## IGZO (ZnInGaO4) (R3m), substitutional Sn on the Zn site, μ_i = μ_i(pure element) for every species
rev-vdW-DF2 with HSE06 band edges results
remark: not checked against measurements
defect formation enthalpy with the Fermi energy at midgap: -1.30 eV
equilibrium charge state for a mid-gap Fermi level: 2 e